Computed values

Q: What does rev-vdW-DF2 give for the Hf adatom defect in free-standing monolayer MoS2 (2H phase) (remark: the same atoms are lower as another defect; such values missed their lab check)?
A: The (2+/+) double donor level above the valence band is -0.13 eV, the (2+/+) double donor level below the conduction band is 1.86 eV, the ε(+2/+1) vs. vacuum is -6.29 eV, the (+/0) donor level above the valence band is 0.72 eV, the (+/0) donor level below the conduction band is 1.00 eV and the ε(+1/0) vs. vacuum is -5.44 eV.

Task: estimate the r²SCAN+rVV10 result for substitutional Pd on the Mo site in freestanding 2H-MoSe2 monolayer.
Answer: stable charge state at midgap Fermi level 0.00 e

Q: What does DFT-r2SCAN give for the point defect Rh_Si in 4H-SiC (at the h site of Si, total magnetic moment 1 μ_B for q = 0 and 2 μ_B for q = -1) (remark: such energies were too low in their lab check)?
A: The vertical photoluminescence energy for electron capture at charge 0 is 0.49 eV, the vertical excitation energy from the defect level to the CBM, initial charge state -1 is 1.06 eV, the vertical transition energy for radiative hole capture, initial charge state -1 is 1.55 eV and the vertical optical ionization energy, hole to the valence band, initial charge state 0 is 2.12 eV.

Q: What does ωB97M-V/SMD//B3LYP-D4 give for the second transition state in the aqueous cleavage of the B-N bond of B(OH)2-NHSiH3 (a cluster model of SiBN) by water (helped by H3PO4) (3 further explicit waters, etchant at 1 mol/L, associative path; at this point: H transfer)?
A: The bond order (Wiberg) of the B–N linkage to the departing fragment is 0.64, the q_IAO(central B) is 0.86 e and the IAO charge on the leaving N is -0.84 e.

Task: estimate the r²SCAN+rVV10 result for SiH3(NEt2) adsorbed on bare NiAl(110) (coverage 1.08 per nm², intact).
Answer: shortest bond length between an Si atom of the adsorbate and an Ni atom of the surface 2.26 angstrom, shortest bond length between an N atom of the adsorbate and an Al atom of the surface 2.16 angstrom, shortest bond length between an H atom of the adsorbate and an Ni atom of the surface 1.53 angstrom, largest adsorption-induced change in Si-H bond length 0.258 angstrom, largest adsorption-induced change in Si-N bond length 0.109 angstrom and largest adsorption-induced change in C-N bond length 0.033 angstrom

Task: estimate the optB86b-vdW result for a 5-layer stack of WSe2 in AbA CaC AbA BaB AcA stacking (sites lettered from the bottom, anions in capitals) (remark: not checked against measurements).
Answer: lattice parameter fixed to that of the isolated monolayer 3.297 angstrom, interlayer binding energy per unit area per interface 24.97 meV/Å², potential step (top vacuum minus bottom vacuum) -50.8 mV and vertical electric polarisation P_2D (upwards taken as positive) -0.450 pC/m

Task: estimate the ωB97M-V//ωB97X-D3(BJ) result for dissociative ionization of gas-phase CF3CHO by electron impact to give CF2CHO⁺ + F + 2e⁻ (parent molecule: trifluoroacetaldehyde).
Answer: thermodynamic energy threshold E_thr at 0 K 13.97 eV

Task: estimate the r²SCAN+rVV10 result for an amorphous Si2N2O surface (NH2: 1.7 nm⁻², OH: 3.4 nm⁻², NH: 3.4 nm⁻²) with adsorbed MoOCl4 (undissociated, 0.85 molecules/nm²) (remark: not checked against measurements; the gap nearly closes, so it's sensitive to the cell and method; one small patch, and a learned potential made the glass; the surface is metastable, as it has a lower form).
Answer: electronic adsorption energy ΔE_ads, exothermic negative -1.14 eV

Task: estimate the r²SCAN+SOC result for Rh2Si [Pnma, orthorhombic] (remark: not checked against measurements).
Answer: ballistic conductance per unit area across the (001) plane 0.543 ×10¹⁵ S/m², ballistic conductance per unit area across the (100) plane 0.475 ×10¹⁵ S/m², ballistic conductance per unit area across the (010) plane 0.465 ×10¹⁵ S/m², ballistic conductance per unit area across the (110) plane 0.470 ×10¹⁵ S/m², ballistic conductance per unit area across the (101) plane 0.509 ×10¹⁵ S/m² and ballistic conductance per unit area across the (011) plane 0.501 ×10¹⁵ S/m²

Task: estimate the DFT-PBEsol result for polar orthorhombic (Pca21) HfO2 with uncompensated vacancies on 1.56% of the O sites ((001) film at -2% biaxial strain, Hf32O63 cell, single domain, axis 1 the long one and 3 along the polarization as counted from fluorite) (remark: not checked against measurements).
Answer: stiffness tensor element c44 94 GPa, stiffness tensor element c55 104 GPa and stiffness tensor element c66 151 GPa

Task: estimate the HSE06 + Boltzmann transport with a constant relaxation time result for LaNi2AsN [Cmcm, orthorhombic] (r²SCAN meta-GGA geometry, axes labelled b, c, a from longest to shortest) (remark: the same calculation in r2SCAN missed its lab check on Hall coefficients for a constant mean free path; a component's sign depends on the scattering that is assumed).
Answer: normal Hall coefficient at 295 K (low field along a, negative for n-type conduction) 1.50 ×10⁻¹⁰ m³/C, ordinary Hall coefficient R0 at 295 K in a weak field parallel to b (negative for electron-like carriers) 1.95 ×10⁻¹⁰ m³/C, ordinary weak-field Hall coefficient at 295 K with the field along the c axis (negative for electron-like carriers) 0.310 ×10⁻¹⁰ m³/C and direction-averaged ordinary low-field Hall coefficient RH at 295 K (negative for electrons) 1.25 ×10⁻¹⁰ m³/C

Task: estimate the DFT-r2SCAN result for off-center N on the Si site in HfSi [Pnma, orthorhombic].
Answer: relaxation volume V_rel calculated with a supercell of 192 lattice sites -2.3 Å^3, separation between the defect atom and its nearest Hf neighbour 2.03 angstrom, Δr(N), displacement of the defect atom from the site centre 0.86 angstrom and QTAIM charge of the N defect atom -1.74 e

Task: estimate the DFT-PBEsol result for the band of the bend of NH bonded to three Al (the higher in wavenumber of 2 such; one mode per cell) at the reacting site before the step N-H* + Hf(NEtMe)4 → N-Hf(NEtMe)3* + HNEtMe on (10-10) surface of AlN with one NH2 group bonded to each outermost aluminum and one hydrogen atom to each outermost nitrogen (0.9 nm² per periodic cell) (remark: not checked against measurements; rough, from few k-points).
Answer: absolute IR intensity A per cell (E ∥ surface, both directions summed) 120 km/mol

Q: What does ωB97M-V/SMD//B3LYP-D4 with 12 explicit outer waters give for the aqueous half-reaction [Fe(C2H3N3)(H2O)5]³⁺ + e⁻ ⇌ [Fe(C2H3N3)(H2O)5]²⁺ (ligand, in any protonation state: 1,2,4-triazole) (remark: the method's mean absolute error on like measurements is 0.19 V)?
A: The standard electrode potential relative to the standard hydrogen electrode (SHE) is 1.26 V.

Task: estimate the PBE0-D3(BJ)//ωB97X-D3(BJ) result for the reactant complex of the gas-phase reaction CoCp(CO) + C6H5OH → CoH(OC6H5)Cp(CO) (triplet; second reactant: a molecular model of a phenolic hydroxyl; surface modeled: an oxidised carbon mask, or a resist) (remark: not checked against measurements).
Answer: ΔH_298 with respect to the isolated reactants -24.9 kJ mol⁻¹

Q: What does r²SCAN+rVV10 give for the reaction C4H12NOSi* + H2O → C4H13NOSi + OH* at a full inhibitor layer of bis(dimethylamino)dimethylsilane (bound by SiMe2(NMe2)2 + H* → SiC4H12N* + C2H7N; 2.3 per nm²) on hydroxylated ZrO2(-111) in the monoclinic phase, with 4.5 bridging OH/nm² (in-plane cell area 1.33 nm²) (remark: this method missed its lab check on layers' densities and losses)?
A: The E(adsorbed products) − E(separated reactants) is -0.24 eV, the reaction energy from the separated reactants to the separated products is 1.16 eV and the by-product desorption energy is 1.40 eV.